TaNbHfN$_3$ (Amm2, no. 38) | WC | electronic DOS in a window of about ±0.2 eV centered on the Fermi energy 0.422 states/eV per atom
Ti$_3$VWC$_5$ (R3m, no. 160) | DFT (PBEsol) | electronic DOS in a window of about ±0.2 eV centered on the Fermi energy 0.402 states/eV per atom